Simulation summary

Calculations on SrZn2As2(0001) grown on Bi2Se3(0001) with r2SCAN+rVV10 with HSE06 band edges yield a valence offset (film less substrate) of 1.13 eV and a conduction offset (film less substrate) of 2.00 eV.
With r2SCAN+rVV10 with HSE06 band edges, we obtain for Te2O5(100) grown on NaTmS2(0001) (remark: 4f levels left out) a valence offset (film less substrate) of -0.885 eV and a conduction offset (film less substrate) of -0.717 eV.
Calculations on MgF2(110) grown on BaZnO2(10-10) with r2SCAN+rVV10 with HSE06 band edges yield a valence offset (film less substrate) of -3.52 eV and a conduction offset (film less substrate) of 2.13 eV.
With r2SCAN+rVV10 with HSE06 band edges, we obtain for Cu2O(111) grown on K3Sb(0001) a valence offset (film less substrate) of 0.0758 eV and a conduction offset (film less substrate) of 1.16 eV.
Calculations on Cu3TaS4(110) grown on CdTe(110) with r2SCAN+rVV10 with HSE06 band edges yield a valence offset (film less substrate) of -0.328 eV and a conduction offset (film less substrate) of 1.23 eV.
With r2SCAN+rVV10 with HSE06 band edges, we obtain for Ga2AsP(100) [zincblende (110)] grown on Ba2ZnN2(101) a valence offset (film less substrate) of -0.683 eV and a conduction offset (film less substrate) of -0.107 eV.
Calculations on PtO2(100) grown on InGaP2(112) [zincblende (110)] with r2SCAN+rVV10 with HSE06 band edges yield a valence offset (film less substrate) of -0.548 eV and a conduction offset (film less substrate) of -0.215 eV.
With r2SCAN+rVV10 with HSE06 band edges, we obtain for ZnTe(111)A grown on Bi2GeTe4(0001), coincidence cell 2 a valence offset (film less substrate) of 0.653 eV and a conduction offset (film less substrate) of 2.34 eV.
Calculations on polar orthorhombic ZrO2(100) grown on Bi2Se3(0001) with r2SCAN+rVV10 with HSE06 band edges yield a valence offset (film less substrate) of -1.99 eV and a conduction offset (film less substrate) of 3.29 eV.
Calculations on K3AuO(110) grown on InP(110) with r2SCAN+rVV10 with HSE06 band edges yield a valence offset (film less substrate) of 1.17 eV and a conduction offset (film less substrate) of 1.19 eV.
Calculations on Cmc21 Cs2S3(110) on Fd-3m Si(111) with r2SCAN+rVV10 with HSE06 band edges yield a valence offset (film less substrate) of -0.725 eV and a conduction offset (film less substrate) of 0.576 eV.
With r2SCAN+rVV10 with HSE06 band edges, we obtain for Ba4Sb2O(001) grown on LiI(100) a valence offset (film less substrate) of 2.17 eV and a conduction offset (film less substrate) of -1.83 eV.
Calculations on tetragonal PbTiO3(100) grown on ZnTe(110) with r2SCAN+rVV10 with HSE06 band edges yield a valence offset (film less substrate) of -1.09 eV and a conduction offset (film less substrate) of -0.265 eV.
Calculations on SiO2(101) (P41212) grown on CaF2(111) with r2SCAN+rVV10 with HSE06 band edges yield a valence offset (film less substrate) of 0.561 eV and a conduction offset (film less substrate) of -1.38 eV.
With r2SCAN+rVV10 with HSE06 band edges, we obtain for KCl(100) grown on cubic CdSe(100) a valence offset (film less substrate) of -2.49 eV and a conduction offset (film less substrate) of 2.71 eV.
With r2SCAN+rVV10 with HSE06 band edges, we obtain for AgInS2(110) grown on cubic CdS(110) a valence offset (film less substrate) of 0.587 eV and a conduction offset (film less substrate) of -0.0696 eV.
Calculations on Pmn21 Ag3PSe4(010) on Fd-3m Ge(111) with r2SCAN+rVV10 with HSE06 band edges yield a valence offset (film less substrate) of -0.542 eV and a conduction offset (film less substrate) of 0.115 eV.
Calculations on TlF(001) grown on CuGaSe2(101) with r2SCAN+rVV10 with HSE06 band edges yield a valence offset (film less substrate) of -1.69 eV and a conduction offset (film less substrate) of 0.441 eV.
Calculations on R-3m Sr2NI(0001) on R-3c Al2O3(0001) with r2SCAN+rVV10 with HSE06 band edges yield a valence offset (film less substrate) of 0.621 eV and a conduction offset (film less substrate) of -4.78 eV.
With r2SCAN+rVV10 with HSE06 band edges, we obtain for F-43m AlP(110) on I4/mmm Bi2O2Te(101) a valence offset (film less substrate) of -0.652 eV and a conduction offset (film less substrate) of 1.41 eV.
Calculations on Pm-3m SrTiO3(100) on P-43m Cu3NbSe4(100) with r2SCAN+rVV10 with HSE06 band edges yield a valence offset (film less substrate) of -1.21 eV and a conduction offset (film less substrate) of -0.0279 eV.
With r2SCAN+rVV10 with HSE06 band edges, we obtain for AgBr(100) grown on NaCl(100) a valence offset (film less substrate) of 2.49 eV and a conduction offset (film less substrate) of -2.25 eV.
With r2SCAN+rVV10 with HSE06 band edges, we obtain for YOF(0001) grown on TeO3(0001) a valence offset (film less substrate) of 2.22 eV and a conduction offset (film less substrate) of 5.74 eV.
With r2SCAN+rVV10 with HSE06 band edges, we obtain for SrN2O6(100) grown on ferroelectric orthorhombic HfO2(100) a valence offset (film less substrate) of -0.955 eV and a conduction offset (film less substrate) of -1.21 eV.
Calculations on F-43m BAs(111)B on P63mc CdBr2(0001) [4H polytype] with r2SCAN+rVV10 with HSE06 band edges yield a valence offset (film less substrate) of 2.32 eV and a conduction offset (film less substrate) of 0.191 eV.
Calculations on BaCu4S3(010) grown on Ta3N5(001) with r2SCAN+rVV10 with HSE06 band edges yield a valence offset (film less substrate) of 0.902 eV and a conduction offset (film less substrate) of -0.466 eV.
With r2SCAN+rVV10 with HSE06 band edges, we obtain for NdOCl(001) grown on PbBi2S4(001) (remark: 4f levels left out) a valence offset (film less substrate) of -1.51 eV and a conduction offset (film less substrate) of 3.15 eV.
Calculations on hexagonal CuAlO2(11-20) grown on SnO2(101) with r2SCAN+rVV10 with HSE06 band edges yield a valence offset (film less substrate) of 2.09 eV and a conduction offset (film less substrate) of 2.74 eV.
In experiments on C on SiC (4H), the Schottky barrier for holes is 2.7 eV (graphite multilayer contact, solid state graphitization). In experiments on C on SiC (hexagonal), the Schottky barrier for electrons is 0.36 eV (film, as-grown epitaxial monolayer graphene contact on buffer layer). With r2SCAN+rVV10 with HSE06 band edges, we obtain for SiC(110) (F-43m) grown on cubic C(110) a valence offset (film less substrate) of -0.254 eV and a conduction offset (film less substrate) of -3.33 eV.
With r2SCAN+rVV10 with HSE06 band edges, we obtain for R3m MoS2(0001) on P-4m2 AlInAs2(112) [zincblende (110)] a valence offset (film less substrate) of -0.272 eV and a conduction offset (film less substrate) of -0.260 eV.
With r2SCAN+rVV10 with HSE06 band edges, we obtain for rhombohedral InSe(0001) grown on Na2S(111) a valence offset (film less substrate) of -0.538 eV and a conduction offset (film less substrate) of -3.00 eV.
With r2SCAN+rVV10 with HSE06 band edges, we obtain for P42/mnm MnF2(100) on Pnma Ca2SiO4(100) a valence offset (film less substrate) of 0.767 eV and a conduction offset (film less substrate) of -0.346 eV.